Within DFT-r2SCAN, Zr2BiKO6 (P4mm) (on the lattice of KBiTi2O6) is found to have an average nearest-neighbor distance ⟨dNN⟩ of 2.064 Å and an average Zr-site bond length (5 nearest neighbors) of 1.982 Å.
Hf2N2S (Immm) was studied in DFT-PBEsol, where its V/N equals 16.2 A^3/atom.
TaRbSCl4 (C2) (-2% biaxial strain in the (010) plane) was studied in r²SCAN50, where its theoretical band-gap energy equals 6.24 eV.
Cs2PbClI3Br2 (Fmm2) was studied in r²SCAN+rVV10, where its formation energy equals -1.41 eV per atom.
Within DFT-r2SCAN, ReNbTa2 (Fm-3m) is found to have a bulk resistivity at room temperature of 8.0 μΩ cm.
Within r²SCAN+rVV10, Y2Cl2I3Br (P1) is found to have a direction-averaged hole mass mh (harmonic mean) of 1.218 m0.
Al7As5Sb2 (R3m) (at 1.5 GPa) was studied in optB86b-vdW, where its theoretical band-gap energy equals 0.51 eV.
Within DFT-PBEsol, Sn2Hg2CaSr (P3m1) is found to have a density of states within about 0.2 eV of the Fermi energy of 0.152 states/eV per atom, a G_VRH of 28.81 GPa, a Young's modulus (Voigt–Reuss–Hill average) of 71.86 GPa, an elastic stiffness c11 of 93.51 GPa, an elastic stiffness c12 of 45.64 GPa and an elastic stiffness c13 of 25.58 GPa.